added Al atom in a-SiO$_{2}$, Fermi level at mid-gap by DD-PBE0 on r²SCAN geometries (remark: not checked against measurements; a learned potential made the glass) -> most stable charge state 1 e
single Mg atom inserted into an amorphous SiN:H network with 20 at.% H, Fermi level at mid-gap by PBEsol on r²SCAN geometries (remark: not checked against measurements; the glass is a bond-switching model; no lower charge was tried; the guest binds to a flaw of the glass in some cells) -> most stable charge state 0.00 e
an extra Na atom in amorphous Zr2Al2O7, Fermi level at mid-gap by r2SCAN meta-GGA (remark: not checked against measurements; a learned potential made the glass) -> most stable charge state 1 e
an extra Ga atom in hydrogenated amorphous silicon nitride (SiN:H) with 20% H, Fermi level at mid-gap by HSE06 on r²SCAN geometries (remark: not checked against measurements; the glass is a bond-switching model; the guest binds to a flaw of the glass in some cells) -> most stable charge state 1 e
a-SiOₓ, x = 1.5, with a single Na interstitial, Fermi level at mid-gap by r2SCAN meta-GGA (remark: not checked against measurements; the glass is a bond-switching model) -> most stable charge state 1 e
a-SiOₓ, x = 1.75, with a single Li interstitial, Fermi level at mid-gap by r2SCAN meta-GGA (remark: not checked against measurements; the glass is a bond-switching model) -> most stable charge state 1 e
added Ru atom in a-Zr$_{2}$Al$_{2}$O$_{7}$, Fermi level at mid-gap by r²SCAN+rVV10 on r²SCAN geometries (remark: not checked against measurements; a learned potential made the glass) -> most stable charge state 2 e
added Fe atom in a-SiO$_{2}$, Fermi level at mid-gap by DD-PBE0 on r²SCAN geometries (remark: not checked against measurements; a learned potential made the glass) -> most stable charge state 2 e
added Mo atom in a-SiO$_{2}$, Fermi level at mid-gap by r²SCAN+rVV10 on r²SCAN geometries (remark: not checked against measurements; a learned potential made the glass) -> most stable charge state 1 e
single La atom inserted into an amorphous SiN:H network with 20 at.% H, Fermi level at mid-gap by r2SCAN meta-GGA (remark: not checked against measurements; the glass is a bond-switching model; the guest binds to a flaw of the glass in some cells) -> most stable charge state 1 e
Si in Fd-3m, interstitial Ti at the 90° Shockley partial, Burgers vector 1/6⟨112⟩, line along ⟨110⟩, glide plane (111), core structure: glide set, with the double-period reconstruction, one defect per 15.4 Å of line by HSE06 on r²SCAN geometries (remark: not checked against measurements) -> most stable charge state (at the core, Fermi level at mid-gap) 1 e, most stable charge state (in the bulk, Fermi level at mid-gap) 1 e, transition level above the bulk valence band (+2/+1, at the core) 0.17 eV, transition level above the bulk valence band (+2/+1, in the bulk) 0.14 eV, transition level above the bulk valence band (+1/0, in the bulk) 1.07 eV
single Mo interstitial in amorphous SiO$_{2}$ containing one OH group for every six Si atoms, Fermi level at mid-gap by PBEsol on r²SCAN geometries (remark: not checked against measurements; the glass is a bond-switching model; no lower charge was tried) -> most stable charge state 0.00 e
one additional Zn atom in normal-density a-SiO$_{2}$ (bond-switching model), Fermi level at mid-gap by DD-PBE0 on r²SCAN geometries (remark: not checked against measurements; the glass is a bond-switching model; no lower charge was tried) -> most stable charge state 0.00 e
an extra Ga atom in amorphous Si3N4, Fermi level at mid-gap by r²SCAN+rVV10 on r²SCAN geometries (remark: not checked against measurements; a learned potential made the glass; the guest binds to a flaw of the glass in some cells) -> most stable charge state 1 e
one Al atom inserted into an a-C:H network containing 36% hydrogen, Fermi level at mid-gap by r2SCAN meta-GGA (remark: not checked against measurements; the glass is a bond-switching model; no lower charge was tried; an electronic state is unsure) -> most stable charge state 0.00 e
added Al atom in a-SrTiO$_{3}$, Fermi level at mid-gap by PBEsol on r²SCAN geometries (remark: not checked against measurements; a learned potential made the glass) -> most stable charge state 3 e
added Li atom in a-Al$_{3}$O$_{3}$N, Fermi level at mid-gap by DD-PBE0 on r²SCAN geometries (remark: not checked against measurements; a learned potential made the glass) -> most stable charge state 1 e
interstitial K atom in fluorinated silicate glass (SiOF) containing 7% F, Fermi level at mid-gap by PBEsol on r²SCAN geometries (remark: not checked against measurements; the glass is a bond-switching model) -> most stable charge state 1 e
added K atom in a-Ta$_{2}$O$_{5}$, Fermi level at mid-gap by HSE06 on r²SCAN geometries (remark: not checked against measurements; a learned potential made the glass) -> most stable charge state 1 e
added Zn atom in a-In$_{2}$O$_{3}$, Fermi level at mid-gap by PBEsol on r²SCAN geometries (remark: not checked against measurements; a learned potential made the glass) -> most stable charge state 2 e
added Li atom in a-La$_{2}$O$_{3}$, Fermi level at mid-gap by r2SCAN meta-GGA (remark: not checked against measurements; a learned potential made the glass) -> most stable charge state 1 e
extra Mg atom in OSG (SiCOH) with a CH3:Si ratio of 1:3, Fermi level at mid-gap by r²SCAN+rVV10 on r²SCAN geometries (remark: not checked against measurements; the glass is a bond-switching model) -> most stable charge state 2 e
an extra La atom in organosilicate glass (SiCOH) with two methyl groups to three Si, Fermi level at mid-gap by PBEsol on r²SCAN geometries (remark: not checked against measurements; the glass is a bond-switching model; a higher charge may be more stable) -> most stable charge state 1 e
added Li atom in a-Nb$_{2}$O$_{5}$, Fermi level at mid-gap by PBEsol on r²SCAN geometries (remark: not checked against measurements; a learned potential made the glass) -> most stable charge state 1 e